DFT-HSE06 gives In(Mg) in tetragonal Bi2Mg2RbCs (P4mm, No. 99) (1 in every 8 substituted) (remark: doubtful: it includes the strain energy of another functional's geometry) a substitution energy E_sub of 1.02 eV.
DFT-PBEsol predicts that Zr(Ti) in hexagonal Ti2Si3 (P63/mmc, No. 194) (1 in every 16 substituted) has a substitution energy E_sub of -0.18 eV.
PET-MAD-S 1.6 (machine-learned potential) predicts that Hf(Ti) (next to 1 Ru) in monoclinic RuTaTi4 (C2/m, No. 12) (1 in every 24 substituted) has a substitution energy E_sub of 0.37 eV.
PET-OMat-S (machine-learned potential) gives Mo(Nb) (site 3 of 3) in monoclinic Nb3HfCN2 (C2, No. 5) (1 in every 15 substituted) a substitution energy E_sub of 0.99 eV.
DFT-PBEsol gives Bi(As) (site 6 of 7) in triclinic Al3Ga5PAs7 (P1, No. 1) (1 in every 14 substituted) a substitution energy E_sub of 1.45 eV.
SevenNet-l3i5 (machine-learned potential) predicts that Cl(F) (4-fold site) in rhombohedral AgScNa2F6 (R3, No. 146) (1 in every 24 substituted) has a substitution energy E_sub of 2.34 eV.
SevenNet-l3i5 (machine-learned potential) gives Ga(Si) in orthorhombic PdZrSi (Pnma, No. 62) (1 in every 8 substituted) a substitution energy E_sub of 0.82 eV.
DFT-HSE06 predicts that a vanadium-for-Ag substitution in orthorhombic silver(III) oxide (Fdd2, No. 43) (1 in every 12 substituted) (remark: doubtful: the cell isn't fully relaxed) has a substitution energy E_sub of -7.64 eV.
SCAN gives P(O) in tetragonal lithium oxide (P42/mnm, No. 136) (1 in every 8 substituted) (remark: doubtful: it includes the strain energy of another functional's geometry) a substitution energy E_sub of 6.38 eV.
DFT-PBEsol predicts that Pt(Ir) in rhombohedral IrRu4 (R-3m, No. 166) (1 in every 7 substituted) has a substitution energy E_sub of 0.12 eV.
DFT-PBEsol gives Sb substituting for P in CuPS3 (P42/mnm) (1 in 8) a substitution energy E_sub of 1.02 eV.
DFT-HSE06 predicts that Cl(O) (site 1 of 2) in tetragonal strontium aluminum niobate (I4/m, No. 87) (1 in every 24 substituted) (remark: doubtful: it includes the strain energy of another functional's geometry) has a substitution energy E_sub of 5.55 eV.
r²SCAN+rVV10 gives Mn(Hf) (site 2 of 2) in tetragonal Ru4TaHf3 (P4/mmm, No. 123) (1 in every 12 substituted) (remark: doubtful: it includes the strain energy of another functional's geometry) a substitution energy E_sub of 0.48 eV.
MS1 gives Zn(In) in pyrochlore-type indium disilicate (1 in every 8 substituted) (remark: doubtful: it includes the strain energy of another functional's geometry) a substitution energy E_sub of 1.75 eV.
DFT-r2SCAN gives Pb(Zr) in rhombohedral TaZr3Y3N8 (R-3m, No. 166) (1 in every 12 substituted) a substitution energy E_sub of 6.82 eV.
MS0 gives Sn(Al) (next to 1 As and 3 P) in monoclinic Al3Ga3P5As (P2, No. 3) (1 in every 6 substituted) (remark: doubtful: it includes the strain energy of another functional's geometry) a substitution energy E_sub of 2.70 eV.
rVV10 predicts that Pb(P) (next to 3 P) in monoclinic P2Se (P21/m, No. 11) (1 in every 16 substituted) has a substitution energy E_sub of 0.54 eV.
DFT-PBEsol gives Al(Sn) (site 3 of 3) in monoclinic ordered Sn0.1875Ge0.8125 (Cm, No. 8) (1 in every 6 substituted) a substitution energy E_sub of 0.10 eV.
DFT-r2SCAN predicts that Ta(V) in cubic MoV4Zr (F-43m, No. 216) (1 in every 16 substituted) has a substitution energy E_sub of 0.29 eV.
rVV10 predicts that Pb(Sn) in orthorhombic CuSbSnS4 (Imma, No. 74) (1 in every 4 substituted) (remark: doubtful: it includes the strain energy of another functional's geometry) has a substitution energy E_sub of 0.49 eV.
PET-OMat-S (machine-learned potential) predicts that Rh substituting for Ni in Ni (Fm-3m) (1 in 27) has a substitution energy E_sub of 0.15 eV.
GAM predicts that Te substituting for Sb (next to 4 Al) in GaAl3Sb4 (Amm2) (1 in 16) (remark: doubtful: it includes the strain energy of another functional's geometry) has a substitution energy E_sub of 0.64 eV.
PET-OMat-S (machine-learned potential) gives W(Al) in L21 AlCo2Ti (1 in every 8 substituted) a substitution energy E_sub of 2.47 eV.
DFT-PBEsol predicts that As(Ge) in monoclinic Al2Ni5Ge (C2/m, No. 12) (1 in every 4 substituted) has a substitution energy E_sub of 0.45 eV.
SevenNet-0 (machine-learned potential) predicts that Ga(Cu) in tetragonal CuPt6Fe (P4/mmm, No. 123) (1 in every 4 substituted) has a substitution energy E_sub of -1.16 eV.
DFT-r2SCAN predicts that Pb(Ta) in tetragonal WTa (P4/nmm, No. 129) (1 in every 16 substituted) has a substitution energy E_sub of 2.38 eV.
SevenNet-l3i5 (machine-learned potential) gives Ni substituting for Pt in SrPt2GaAl (I-4m2) (1 in 10) a substitution energy E_sub of 1.38 eV.
r²SCAN-L gives Ge substituting for Al (next to 6 Al, 2 Nb, 2 Ti and 2 W) in TiNbWAl5 (P4/mmm) (1 in 20) (remark: doubtful: it includes the strain energy of another functional's geometry) a substitution energy E_sub of 0.79 eV.
DFT-r2SCAN predicts that Hg(Na) in tetragonal TlNaO2 (I41/amd, No. 141) (1 in every 8 substituted) has a substitution energy E_sub of 3.07 eV.
SevenNet-l3i5 (machine-learned potential) predicts that Ga substituting for Sn in PdAuSn4 (P4/mmm) (1 in 16) has a substitution energy E_sub of -0.11 eV.
r²SCAN+SOC gives Al(Zn) in tetragonal ZnCuY2As2O2 (P-4m2, No. 115) (1 in every 4 substituted) (remark: doubtful: it includes the strain energy of another functional's geometry) a substitution energy E_sub of -0.81 eV.
DFT-HSE06 gives Na(Li) in monoclinic Cu2Li2TeO6 (C2/m, No. 12) (1 in every 8 substituted) a substitution energy E_sub of 0.57 eV.